Formula  System  Functional  Remark  Segregation energy from the film's middle (negative if favorable) [eV per Y]
M-phase (P21/c) HfO2 (-111) film with 6 layers of metal ions and vacuum on both sides  2×1 surface cell, unpassivated surfaces, 2 Y_Hf and 1 V_O per 87 Å² supercell, dopants in the first (outermost) cation layer  LDA on r2SCAN+rVV10 geometries  the same calculation in r2SCAN+rVV10 missed its lab check  -1.263